Task: estimate the SOGGA result for Pd₅Hf (space group Cmmm, No. 65).
Answer: density of states within about 0.2 eV of the Fermi level 0.458 states/eV per atom

Q: What does PET-OMat-S (machine-learned potential) give for Ru₉Ni (space group P-6m2, No. 187)?
A: The lowest optical phonon at the zone centre (negative if imaginary) is 49.35 cm⁻¹.

Q: What does optB88-vdW give for VNi₆Si (space group P4/mmm, No. 123) (remark: doubtful: it includes the strain energy of another functional's geometry)?
A: The energy of formation is -0.31 eV per atom.

Q: What does EAM (force field) give for MoFe₂Pt₃ (space group P4/mmm, No. 123)?
A: The volume is 13.8 Å³ per atom.

Q: What does DFT-PBEsol give for TiCoNi2 (space group P4/mmm)?
A: The energy of formation is -0.43 eV per atom.

Task: estimate the DFT-r2SCAN result for magnesium gallium selenide (space group P-42m, No. 111).
Answer: volume 25.4 Å³ per atom

Q: What does DFT-PBEsol give for ScIn₂BN₄ (space group R3m, No. 160)?
A: The volume is 12.8 Å³ per atom.

Q: What does DFT-r2SCAN give for CuCr₅Se₈ (space group F-43m, No. 216)?
A: The density of states within about 0.4 eV of the Fermi level is 0.278 states/eV per atom, the spin polarisation near the Fermi level is 89.14 % and the largest spin moment on one atom is 3.575 μB.

Task: estimate the rVV10 result for C₁₀H₆Cl₂AgI₄N₂ (space group P-1, No. 2).
Answer: volume 17.7 Å³ per atom

Task: estimate the vdW-DF2 result for ordered NaSe₀.₅S₀.₅ (space group P6₃mc, No. 186) (-0.8% biaxial strain in the (10-10) plane).
Answer: calculated band gap 0.93 eV

Q: What does PET-OMat-S (machine-learned potential) give for NiCu₁₀Al₃ (space group P3m1, No. 156)?
A: The lowest optical phonon at the zone centre (negative if imaginary) is 30.10 cm⁻¹.

Q: What does vdW-DF-cx give for Mn₂NiAl₃ (space group P4/mmm, No. 123)?
A: The density of states within about 0.2 eV of the Fermi level is 0.497 states/eV per atom, the spin polarisation near the Fermi level is -30.32 % and the largest spin moment on one atom is 2.058 μB.